{"formula": "ZrReB₄", "sg": "P6̄m2", "xc": "LDA", "ΔEf [eV atom⁻¹]": -0.4}